orthorhombic O9P2Zr2 [Cmce]; an optimally tuned hybrid (PBE-based, with a spin-orbit correction); computed excess of the least direct gap over the band gap, by the optimally tuned hybrid: 0.13 eV
rhombohedral O3Sc2 [R-3c]; an optimally tuned hybrid (PBE-based); computed excess of the least direct gap over the band gap, by the optimally tuned hybrid: 0.16 eV; tuned share of exact exchange at short range: 26.7 %; spread of the Wannier function that it's tuned on: 1.10 Å²
rhombohedral CO2 [R-3c]; an optimally tuned hybrid (PBE-based); computed excess of the least direct gap over the band gap, by the optimally tuned hybrid: 0.11 eV; tuned share of exact exchange at short range: 47.4 %; spread of the Wannier function that it's tuned on: 2.08 Å²
3C-CSi [F-43m]; an optimally tuned hybrid (PBE-based); computed excess of the least direct gap over the band gap, by the optimally tuned hybrid: 3.47 eV; tuned share of exact exchange at short range: 24.2 %; spread of the Wannier function that it's tuned on: 2.15 Å²
HoP5 [P21/m]; an optimally tuned hybrid (PBE-based) (remark: 4f levels left out); computed excess of the least direct gap over the band gap, by the optimally tuned hybrid: 0.67 eV; tuned share of exact exchange at short range: 18.1 %; spread of the Wannier function that it's tuned on: 2.33 Å²
tetragonal O10Sr4Ti3 [I4/mmm]; an optimally tuned hybrid (PBE-based, with a spin-orbit correction); computed excess of the least direct gap over the band gap, by the optimally tuned hybrid: 0.31 eV
SrWN3 [P1]; an optimally tuned hybrid (PBE-based, with a spin-orbit correction); computed excess of the least direct gap over the band gap, by the optimally tuned hybrid: 0.28 eV
Cs2NaAsBr6 [Fm-3m]; an optimally tuned hybrid (PBE-based, with a spin-orbit correction); computed excess of the least direct gap over the band gap, by the optimally tuned hybrid: 0.23 eV
monoclinic Lu2O6U [P2/c]; an optimally tuned hybrid (PBE-based, with a spin-orbit correction); computed excess of the least direct gap over the band gap, by the optimally tuned hybrid: 0.00 eV
tetragonal BeCd4Se5 [I-4]; an optimally tuned hybrid (PBE-based, with a spin-orbit correction); computed excess of the least direct gap over the band gap, by the optimally tuned hybrid: 0.00 eV
monoclinic AgAlSSe [Cc]; an optimally tuned hybrid (PBE-based, with a spin-orbit correction); computed excess of the least direct gap over the band gap, by the optimally tuned hybrid: 0.00 eV
CsCl-type ITl; an optimally tuned hybrid (PBE-based, with a spin-orbit correction); computed excess of the least direct gap over the band gap, by the optimally tuned hybrid: 0.96 eV
Cu4TiS4 [I-42m]; an optimally tuned hybrid (PBE-based, with a spin-orbit correction); computed excess of the least direct gap over the band gap, by the optimally tuned hybrid: 0.34 eV
rhombohedral In2Se6Zn3 [R3]; an optimally tuned hybrid (PBE-based, with a spin-orbit correction); computed excess of the least direct gap over the band gap, by the optimally tuned hybrid: 0.00 eV
CuTe2I [P21/c]; an optimally tuned hybrid (PBE-based, with a spin-orbit correction); computed excess of the least direct gap over the band gap, by the optimally tuned hybrid: 0.05 eV
Zn2SnGeN4 [Pmn21]; an optimally tuned hybrid (PBE-based, with a spin-orbit correction); computed excess of the least direct gap over the band gap, by the optimally tuned hybrid: 0.00 eV
tetragonal As4MgSn2Zn [I-4]; an optimally tuned hybrid (PBE-based, with a spin-orbit correction); computed excess of the least direct gap over the band gap, by the optimally tuned hybrid: 0.00 eV
K2NaBP2 [C2/m]; an optimally tuned hybrid (PBE-based); computed excess of the least direct gap over the band gap, by the optimally tuned hybrid: 0.10 eV; tuned share of exact exchange at short range: 28.7 %; spread of the Wannier function that it's tuned on: 3.08 Å²
orthorhombic Ca2O4Pb [Pbam]; an optimally tuned hybrid (PBE-based, with a spin-orbit correction); computed excess of the least direct gap over the band gap, by the optimally tuned hybrid: 0.26 eV
orthorhombic CaO3Sn [Pnma]; an optimally tuned hybrid (PBE-based, with a spin-orbit correction); computed excess of the least direct gap over the band gap, by the optimally tuned hybrid: 0.09 eV
rock-salt LiBr [Fm-3m]; an optimally tuned hybrid (PBE-based, with a spin-orbit correction); computed excess of the least direct gap over the band gap, by the optimally tuned hybrid: 0.00 eV